First-principles data

When In_Mn in L12 MnNi3 (space group #221) (1 of 8 replaced) is calculated with DFT-PBEsol, the substitution energy E_sub is 0.25 eV.
We ran PET-OMAD-S (machine-learned potential) on Se_N in Ga4NP2As (space group #6) (1 of 4 replaced) and found that its substitution energy E_sub is -1.12 eV.
When Ru_As in InAsS4 (space group #82) (1 of 5 replaced) is calculated with DFT-HSE06 (remark: doubtful: it includes the strain energy of another functional's geometry), the substitution energy E_sub is 0.72 eV.
We ran DFT-r2SCAN on As substituting for Ge (5-fold site) in ThIr2Ge2 (space group Cmme) (1 in 12) and found that its substitution energy E_sub is 0.00 eV.
We ran LAK on Hg_Ge in ordered Sn0.25Ge0.75Te (space group #160) (1 of 12 replaced) (remark: doubtful: it includes the strain energy of another functional's geometry) and found that its substitution energy E_sub is 0.11 eV.
When W substituting for Ti (site 2 of 2) in Ta5Ti3C8 (space group C222) (1 in 6) is calculated with DFT-HSE06, the substitution energy E_sub is 2.65 eV.
When Pd substituting for Au in Sc2AuAl3 (space group R-3m) (1 in 8) is calculated with DFT-r2SCAN, the substitution energy E_sub is -0.53 eV.
We ran r2SCAN+SOC on Bi_Sr in distrontium cuprate (Sr2CuO3) (space group #71) (1 of 10 replaced) (remark: doubtful: it includes the strain energy of another functional's geometry) and found that its substitution energy E_sub is 4.93 eV.